First-principles data

formula; system; functional; remark; electron affinity (from the bulk band edge, face with the higher vacuum level) [eV]
freestanding Hf0.5Zr0.5O2 membrane with (101) faces and 5 cation layers, derived from the tetragonal P42/nmc polymorph; 3.6 × 3.6 × 5.2 Å cell setting, Hf/Zr ordered in alternate layers, 4 excess O bound as peroxide per 45 Å² of each surface; r2SCAN+rVV10; "not checked against measurements; it may have no barrier to the lower form; only metastable; the k-mesh can miss a band edge"; 3.14